Relaxed structures from a DFT study of the aqueous equilibrium [In(C2H4NO2)2(H2O)2]⁺ + C2H4NO2⁻ ⇌ [In(C2H4NO2)3] + 2 H2O; ligand, in any protonation state: glycinate

They can include metastable forms and fragments. Learned potentials proposed many of the starting structures.

A dissolved species (6 C, 12 H, 1 In, 3 N and 6 O atoms, singlet), relaxed in B3LYP-D4 in a continuum of water:
28
pbc="F F F"
In 0.107 0.018 -0.086
N -0.755 1.258 1.606
C 0.172 1.251 2.752
C 1.624 0.959 2.355
O 1.839 0.442 1.199
O 2.516 1.2 3.183
H -1.681 0.924 1.885
H -0.886 2.21 1.253
H -0.127 0.452 3.447
H 0.141 2.202 3.302
N 1.317 -1.577 -1.139
C 1.322 -2.81 -0.331
C 0.113 -2.925 0.606
O -0.56 -1.859 0.854
O -0.135 -4.032 1.108
H 0.889 -1.747 -2.054
H 2.271 -1.256 -1.322
H 2.215 -2.81 0.313
H 1.365 -3.707 -0.963
N -1.707 0.212 -1.445
C -1.683 1.527 -2.111
C -0.272 2.118 -2.229
O 0.649 1.631 -1.477
O -0.097 3.06 -3.016
H -1.655 -0.543 -2.135
H -2.582 0.076 -0.934
H -2.268 2.24 -1.51
H -2.134 1.483 -3.112

A dissolved species (6 C, 14 H, 1 In, 3 N and 7 O atoms, singlet), relaxed in B3LYP-D4 in a continuum of water:
31
pbc="F F F"
In 0.048 0.533 -0.335
N 1.957 0.909 0.859
C 1.635 0.992 2.293
C 0.189 1.423 2.56
O -0.645 1.366 1.585
O -0.115 1.771 3.711
H 2.361 1.788 0.527
H 2.654 0.181 0.685
H 2.309 1.68 2.822
H 1.752 -0.004 2.744
N -2.539 -2.036 0.321
C -1.857 -2.109 1.635
C -0.331 -2.054 1.531
O 0.184 -1.556 0.467
O 0.32 -2.487 2.493
H -2.332 -1.107 -0.205
H -3.556 -2.104 0.445
H -2.156 -3.032 2.148
H -2.19 -1.252 2.24
N 1.077 -0.105 -2.263
C 0.928 0.959 -3.272
C 0.735 2.354 -2.664
O 0.368 2.431 -1.437
O 0.907 3.339 -3.4
H 2.066 -0.269 -2.057
H 0.704 -0.991 -2.61
H 0.027 0.755 -3.871
H 1.785 0.989 -3.959
O -1.971 0.261 -0.871
H -2.259 -2.815 -0.288
H -2.054 0.189 -1.834

A dissolved species (6 C, 12 H, 1 In, 3 N and 6 O atoms, singlet), relaxed in B3LYP-D4 in a continuum of water:
28
pbc="F F F"
In -0.028 -0.012 0.092
N -0.972 1.791 -0.9
C -2.399 1.865 -0.538
C -2.996 0.511 -0.136
O -2.185 -0.437 0.176
O -4.23 0.405 -0.095
H -0.484 2.653 -0.644
H -0.862 1.688 -1.913
H -3.001 2.288 -1.355
H -2.51 2.524 0.336
N 0.317 -1.336 -1.726
C 1.483 -0.848 -2.483
C 2.46 -0.027 -1.633
O 2.041 0.433 -0.508
O 3.594 0.187 -2.087
H 0.477 -2.291 -1.393
H -0.516 -1.374 -2.32
H 1.132 -0.179 -3.284
H 2.034 -1.673 -2.955
N 0.453 -1.555 1.681
C 1.032 -0.891 2.864
C 0.632 0.584 2.986
O 0.168 1.167 1.939
O 0.81 1.151 4.073
H 1.083 -2.279 1.326
H -0.422 -2.026 1.925
H 0.758 -1.411 3.792
H 2.129 -0.909 2.779

A dissolved species (6 C, 12 H, 1 In, 3 N and 6 O atoms, singlet), relaxed in B3LYP-D4 in a continuum of water:
28
pbc="F F F"
In -0.218 0.147 -0.002
N 2.037 -0.177 -0.046
C 2.715 1.131 -0.002
C 1.872 2.227 0.662
O 0.607 2.028 0.773
O 2.444 3.266 1.025
H 2.323 -0.708 -0.872
H 2.296 -0.745 0.767
H 3.683 1.068 0.513
H 2.903 1.467 -1.033
N -0.763 -1.639 -1.295
C -0.416 -1.349 -2.698
C -0.407 0.151 -3.018
O -0.348 0.975 -2.034
O -0.418 0.495 -4.209
H -1.771 -1.786 -1.195
H -0.313 -2.503 -0.98
H 0.603 -1.715 -2.894
H -1.096 -1.856 -3.396
N -0.653 -0.723 2.053
C -1.786 0.001 2.658
C -2.713 0.647 1.621
O -2.264 0.803 0.427
O -3.835 1.021 1.992
H -0.878 -1.716 1.941
H 0.171 -0.68 2.658
H -2.383 -0.653 3.307
H -1.393 0.822 3.277

A dissolved species with 12 outer waters (6 C, 36 H, 1 In, 3 N and 18 O atoms, singlet), relaxed in B3LYP-D4 in a continuum of water:
64
pbc="F F F"
In 0.662 0.941 0.277
N -0.279 2.96 -0.057
C -1.614 2.996 0.559
C -2.273 1.621 0.621
O -1.534 0.594 0.439
O -3.493 1.556 0.875
H 0.316 3.705 0.326
H -0.364 3.084 -1.071
H -2.289 3.683 0.029
H -1.525 3.35 1.597
N 0.802 0.33 -1.88
C 2.188 0.313 -2.366
C 3.218 0.699 -1.305
O 2.815 1.218 -0.215
O 4.425 0.492 -1.568
H 0.361 -0.591 -2.004
H 0.225 1.009 -2.395
H 2.315 1.026 -3.195
H 2.453 -0.682 -2.747
N 1.062 -0.913 1.456
C 1.974 -0.6 2.566
C 1.815 0.834 3.082
O 1.202 1.668 2.316
O 2.304 1.133 4.18
H 1.452 -1.644 0.838
H 0.169 -1.257 1.833
H 1.838 -1.293 3.409
H 3.014 -0.695 2.218
O -1.983 -2.113 0.217
H -1.959 -1.127 0.237
H -1.685 -2.343 1.122
O -4.668 -2.415 0.488
H -3.692 -2.479 0.332
H -5.026 -3.307 0.37
O -4.689 -0.104 -1.08
H -4.343 0.482 -0.374
H -4.824 -0.963 -0.623
O -1.439 -1.793 2.924
H -2.332 -1.366 2.915
H -1.448 -2.405 3.674
O -3.953 -0.652 2.612
H -3.819 0.122 2.023
H -4.345 -1.325 2.019
O 4.499 -2.326 -1.743
H 4.561 -2.631 -2.661
H 4.584 -1.35 -1.796
O 1.988 -2.823 -0.559
H 2.819 -2.624 -1.044
H 1.253 -2.652 -1.182
O 1.477 4.391 2
H 2.392 4.574 1.739
H 1.47 3.436 2.237
O -2.558 -0.247 -2.831
H -3.298 -0.267 -2.175
H -1.917 -0.921 -2.538
O 6.046 0.575 0.672
H 6.896 0.209 0.387
H 5.485 0.569 -0.141
O -1.327 2.197 -2.805
H -1.832 1.345 -2.837
H -1.388 2.561 -3.7
O -0.462 -2.313 -1.986
H -1.01 -2.393 -1.162
H -0.707 -3.061 -2.55
